Simulation summary

Li2CdV2O7 (I4/mmm) was studied in PBE+U, where its net magnetic moment equals 0.0 μB/atom.
NiPtAu2 (P-6m2) was studied in LDA (VWN), where its net magnetic moment equals 0.1 μB/atom.
Within DFT-PBEsol, MnZn3 intermetallic (P63/mmc) (-1% uniaxial strain along [1-100]) is found to have a net magnetic moment of 0.7 μB/atom.
Within DFT-PBEsol, Co3Pt2Pd intermetallic (P4/mmm) (+1.6% uniaxial strain along [110], other dimensions held) is found to have a net magnetic moment of 1.1 μB/atom.
Within r2SCAN+rVV10, brucite-type H2NiO2 (at 2 GPa) is found to have a net magnetic moment of 0.4 μB/atom.
Within DFT-PBE, GdPtHgCd intermetallic (F-43m) (+2.4% uniaxial strain along [111]) is found to have a net magnetic moment of 1.8 μB/atom.
Within DFT-PBEsol, Na2CoSnO4 (sodium cobalt tin oxide) (C2/m) is found to have a net magnetic moment of 0.4 μB/atom.
A 2D sheet of CrCl3 (chromium chloride) (+2% biaxial strain in its plane) was studied in DFT-HSE06, where its net magnetic moment equals 0.8 μB/atom.